Calculations on Pb3Hf2O10 in P21/c with r²SCAN yield a crystallographic density Dx of 10.01 g/cm^3, a formation energy with respect to competing phases of 42 meV/atom and a cohesive energy Ec of 5.36 eV/atom.